Simulation summary

Rb2Cu2PuTe4 in C2/m by r2SCAN+rVV10 → E_f -0.92 eV per atom
Ga2Te2Se in Imm2 by r2SCAN+rVV10 → E_f -0.47 eV per atom
Sc2HfIn in P21/m by DFT (r2SCAN) → E_f -0.27 eV per atom
Hf3ZrMn2 in P4/mmm by DFT (r2SCAN) → E_f 0.01 eV per atom